Computed values

formula; case; functional; remark; result
amorphous Ga-Zn-O with Ga:Zn = 1:1; "O atom (bonded to 1 Ga and 3 Zn; to 1 Ga and 2 Zn without the defect; 3.81 Å from the defect) at an O vacancy with one H 4.0 Å away (charge -1; as H on metal; the missing O was bonded to 2 Ga and 2 Zn; the metals nearest to the vacant site are Ga at 1.3 Å, Zn at 1.8 Å, Zn at 2.1 Å, Zn at 3.2 Å and Zn at 3.4 Å)"; r2SCAN; "not checked against measurements; a learned potential made the glass; metals trap two of the electrons; without the cell's charged background, about 0.2 eV higher per unit of positive charge; with the core hole its sign may differ"; "initial-state O 1s core-level binding energy shift relative to the O average in the defect-free film -0.31 eV; initial-state ΔBE(O 1s) vs. the same atom without the defect 0.07 eV"
the aqueous cleavage of the Si-Si bond of Si(OH)3-Si(SiH3)2GeH3 (a cluster model of SiGe) by OH⁻; 3 further explicit waters, etchant at 1 mol/L, associative path; r2SCAN-D4/SMD//B3LYP-D4; this method missed its lab check; "G_rel of the reactant complex (RC) at 25 °C, with the infinitely separated reactants set to zero -28.9 kJ/mol; first transition-state free energy with respect to infinitely separated reactants (silicon–oxygen bond formation and hydrogen transfer, 25 °C) 30.3 kJ/mol; Gibbs free energy of the first intermediate (adduct) relative to the separated reactants at 25 °C 7.1 kJ/mol; G_rel of intermediate 2 after bond scission and attachment of a new group to the center (25 °C, reference: separated reactants) -60.5 kJ/mol; free energy of the H-transfer transition state TS3 relative to the isolated reactants at 25 °C -49.2 kJ/mol; G(product complex) − G(separated reactants) at 25 °C -102.1 kJ/mol"